Computed values

[HSE] interstitial H in amorphous InGaZnO4 (cooled at 3 K/ps), 168-atom sample no. 5, Fermi level at the conduction band minimum, against ½H2 (remark: a learned potential made the glass; not checked against measurements; includes a lasting rearrangement of the glass): formation energy E_f at the most favorable site for OH with two neighboring trapped electrons at charge -1 = 0.48 eV